First-principles data

CHGNet 0.3.0 (machine-learned potential) predicts that cubic SiSn in #221 (at 2 GPa) has an enthalpy difference with respect to the I-4m2 structure of 22.39 meV/atom.